K2CoF4 (I4/mmm): calculated and measured properties

Density. Calculations give 2.8 g/cm³ with r2SCAN+U. Measurements give 3.22 g/cm³.